Calculated properties

[AgI(H2O)] + I⁻ = [AgI2]⁻ + H2O in water was studied in DLPNO-CCSD(T)/CBS//B3LYP-D4 plus ωB97M-V/SMD solvation with no outer waters (remark: the same calculation in ωB97M-V/SMD missed its lab check; the method's mean absolute error on like measurements is 9.5 log units), where its log10 of the association constant at 25 °C equals 10.8.
Within ωB97M-V/SMD//B3LYP-D4 with 12 explicit outer waters plus a DLPNO-CCSD(T) correction found without them, the aqueous equilibrium [Ga(C2H8N2)(H2O)4]³⁺ + C2H8N2 ⇌ [Ga(C2H8N2)2(H2O)2]³⁺ + 2 H2O (ligand, in any protonation state: ethylenediamine) (remark: the same calculation in ωB97M-V/SMD missed its lab check; the method's mean absolute error on like measurements is 2.3 log units; a structure keeps a stray imaginary mode) is found to have a log10 of the association constant at 25 °C of 11.0.
the aqueous equilibrium [Ru(C2H4NO2)(H2O)4]²⁺ + C2H4NO2⁻ ⇌ [Ru(C2H4NO2)2(H2O)2]⁺ + 2 H2O (ligand, in any protonation state: glycinate) was studied in ωB97M-V/C-PCM//B3LYP-D4 with no outer waters (remark: the same calculation in ωB97M-V/SMD missed its lab check), where its log10 of the association constant at 25 °C equals 30.4.
Within ωB97M-V/SMD//B3LYP-D4 with 12 explicit outer waters, the aqueous equilibrium [WF6(H2O)] + F⁻ ⇌ [WF7]⁻ + H2O (remark: this method missed its lab check; the method's mean absolute error on like measurements is 1.8 log units; a species often fell apart among outer waters) is found to have a log10 of the association constant at 25 °C of 5.0 and a standard reaction Gibbs energy at 25 °C of -28.7 kJ mol⁻¹.
Within PBE0-D3(BJ)/SMD//B3LYP-D4 with 12 explicit outer waters, the aqueous equilibrium [Ag(H2O)4]⁺ + C3H4N2 ⇌ [Ag(C3H4N2)(H2O)2]⁺ + 2 H2O (ligand, in any protonation state: imidazole) (remark: the same calculation in ωB97M-V/SMD missed its lab check; the method's mean absolute error on like measurements is 2.2 log units) is found to have a log10 of the association constant at 25 °C of 3.4.
the binding of C3H2O4²⁻ to [Co(H2O)6]³⁺ in water to give [Co(C3H2O4)(H2O)4]⁺ and 2 H2O (ligand, in any protonation state: malonate) was studied in PBE0-D3(BJ)/SMD//B3LYP-D4 with no outer waters (remark: the same calculation in ωB97M-V/SMD missed its lab check; the method's mean absolute error on like measurements is 8.8 log units), where its log10 of the association constant at 25 °C equals 31.7.
Within ωB97M-V/C-PCM//B3LYP-D4 with no outer waters, the binding of C3H2O4²⁻ to [In(H2O)6]³⁺ in water to give [In(C3H2O4)(H2O)4]⁺ and 2 H2O (ligand, in any protonation state: malonate) (remark: the same calculation in ωB97M-V/SMD missed its lab check) is found to have a log10 of the association constant at 25 °C of 33.4.
Within r2SCAN-D4/SMD//B3LYP-D4 with no outer waters, [FeF3(H2O)3] + F⁻ = [FeF4(H2O)2]⁻ + H2O in water (remark: the same calculation in ωB97M-V/SMD missed its lab check; the method's mean absolute error on like measurements is 8.8 log units) is found to have a log10 of the association constant at 25 °C of 16.5.
HPO4²⁻ binding to [Ru(H2O)6]³⁺ in water to give [Ru(HPO4)(H2O)5]⁺ with release of H2O (ligand, in any protonation state: phosphate) was studied in ωB97M-V/C-PCM//B3LYP-D4 with no outer waters (remark: the same calculation in ωB97M-V/SMD missed its lab check), where its log10 of the association constant at 25 °C equals 43.5.
the reaction [Ag(H2O)5]⁺ + C3H4N2 ⇌ [Ag(C3H4N2)(H2O)3]⁺ + 2 H2O in water (ligand, in any protonation state: pyrazole) was studied in ωB97M-V/C-PCM//B3LYP-D4 with no outer waters (remark: the same calculation in ωB97M-V/SMD missed its lab check; a structure keeps a stray imaginary mode), where its log10 of the association constant at 25 °C equals 2.6.
Within ωB97M-V/SMD//B3LYP-D4 with no outer waters, the aqueous ligand substitution [GeF5(H2O)]⁻ + F⁻ → [GeF6]²⁻ + H2O (remark: this method missed its lab check; the method's mean absolute error on like measurements is 8.1 log units) is found to have a log10 of the association constant at 25 °C of 16.8 and a standard reaction Gibbs energy at 25 °C of -95.7 kJ mol⁻¹.
the substitution of F⁻ for H2O in [CoF(H2O)5]⁺ to form [CoF2(H2O)4] in aqueous solution was studied in LC-ωPBE-D3(BJ)/SMD//B3LYP-D4 with no outer waters (remark: the same calculation in ωB97M-V/SMD missed its lab check; the method's mean absolute error on like measurements is 8.8 log units), where its log10 of the association constant at 25 °C equals 9.5.
Within ωB97M-V/SMD//B3LYP-D4 with 12 explicit outer waters, the conversion of [AgCl(H2O)3] to [AgCl2]⁻ in water by uptake of one Cl⁻ ion and loss of 3 H2O (remark: this method missed its lab check; the method's mean absolute error on like measurements is 1.8 log units) is found to have a log10 of the association constant at 25 °C of 1.9 and a standard reaction Gibbs energy at 25 °C of -11.0 kJ mol⁻¹.
Within ωB97M-V/SMD//B3LYP-D4 with no outer waters, the reaction of aqueous [Ge(H2O)4]2+ with Cl- to form [GeCl(H2O)2]+ and 2 H2O (remark: this method missed its lab check; the method's mean absolute error on like measurements is 8.1 log units) is found to have a log10 of the association constant at 25 °C of 14.5 and a standard reaction Gibbs energy at 25 °C of -83.0 kJ mol⁻¹.
Within r2SCAN-D4/SMD//B3LYP-D4 with no outer waters, the reaction of [In(H2O)6]³⁺ with H2NSO3⁻ in water to give [In(H2NSO3)(H2O)5]²⁺ and H2O (ligand, in any protonation state: sulfamate) (remark: the same calculation in ωB97M-V/SMD missed its lab check; the method's mean absolute error on like measurements is 8.8 log units) is found to have a log10 of the association constant at 25 °C of 4.5.
the conversion of [Sr(H2O)9]²⁺ to dissolved [Sr(C4H4O6)(H2O)7] in water with uptake of one C4H4O6²⁻ and loss of 2 H2O (ligand, in any protonation state: L-tartrate) was studied in ωB97M-V/SMD//B3LYP-D4 with no outer waters (remark: this method missed its lab check; the method's mean absolute error on like measurements is 8.1 log units), where its log10 of the association constant at 25 °C equals 3.3 and its standard reaction Gibbs energy at 25 °C equals -18.6 kJ mol⁻¹.
the aqueous equilibrium [Mg(H2O)6]²⁺ + C6H5O7³⁻ ⇌ [Mg(C6H5O7)(H2O)3]⁻ + 3 H2O (ligand, in any protonation state: citrate) was studied in PBE0-D3(BJ)/SMD//B3LYP-D4 with 12 explicit outer waters (remark: the same calculation in ωB97M-V/SMD missed its lab check; the method's mean absolute error on like measurements is 2.2 log units), where its log10 of the association constant at 25 °C equals 13.7.
the conversion of [Cu(H2O)6]²⁺ to dissolved [Cu(C2H6O7P2)(H2O)3] in water with uptake of one C2H6O7P2²⁻ and loss of 3 H2O (ligand, in any protonation state: 1-hydroxyethane-1,1-diphosphonate) was studied in ωB97M-V/SMD//B3LYP-D4 with no outer waters (remark: this method missed its lab check; the method's mean absolute error on like measurements is 8.1 log units), where its log10 of the association constant at 25 °C equals 17.3 and its standard reaction Gibbs energy at 25 °C equals -98.5 kJ mol⁻¹.
the aqueous equilibrium [In(SO4)(H2O)5]⁺ + SO4²⁻ ⇌ [In(SO4)2(H2O)4]⁻ + H2O (ligand, in any protonation state: sulfate) was studied in LC-ωPBE-D3(BJ)/SMD//B3LYP-D4 with no outer waters (remark: the same calculation in ωB97M-V/SMD missed its lab check; the method's mean absolute error on like measurements is 8.8 log units), where its log10 of the association constant at 25 °C equals 12.8.
the aqueous equilibrium [Cu(H2O)6]²⁺ + C7H5O2⁻ ⇌ [Cu(C7H5O2)(H2O)5]⁺ + H2O (ligand, in any protonation state: benzoate) was studied in PBE0-D3(BJ)/SMD//B3LYP-D4 with no outer waters (remark: the same calculation in ωB97M-V/SMD missed its lab check; the method's mean absolute error on like measurements is 8.8 log units), where its log10 of the association constant at 25 °C equals 10.0.
the reaction of [Co(H2O)6]³⁺ with NO3⁻ in water to give [Co(NO3)(H2O)5]²⁺ and H2O (ligand, in any protonation state: nitrate) was studied in ωB97M-V/SMD//B3LYP-D4 with 12 explicit outer waters plus a DLPNO-CCSD(T) correction found without them (remark: the same calculation in ωB97M-V/SMD missed its lab check; the method's mean absolute error on like measurements is 2.3 log units), where its log10 of the association constant at 25 °C equals 3.5.
the aqueous complexation reaction [La(H2O)9]³⁺ + F⁻ = [LaF(H2O)8]²⁺ + H2O was studied in PBE0-D3(BJ)/SMD//B3LYP-D4 with 12 explicit outer waters (remark: the same calculation in ωB97M-V/SMD missed its lab check; the method's mean absolute error on like measurements is 2.2 log units), where its log10 of the association constant at 25 °C equals 3.2.
Within LC-ωPBE-D3(BJ)/SMD//B3LYP-D4 with no outer waters, the aqueous equilibrium [In(H2O)6]³⁺ + P2O7⁴⁻ ⇌ [In(HP2O7)(OH)(H2O)3]⁻ + 2 H2O (ligand, in any protonation state: pyrophosphate) (remark: the same calculation in ωB97M-V/SMD missed its lab check; the method's mean absolute error on like measurements is 8.8 log units) is found to have a log10 of the association constant at 25 °C of 42.2.
the reaction of [Ni(H2O)6]²⁺ with HO2⁻ in water to give [Ni(HO2)(H2O)5]⁺ and H2O (ligand, in any protonation state: peroxide) was studied in PBE0-D3(BJ)/SMD//B3LYP-D4 with 12 explicit outer waters (remark: the same calculation in ωB97M-V/SMD missed its lab check; the method's mean absolute error on like measurements is 2.2 log units), where its log10 of the association constant at 25 °C equals 5.6.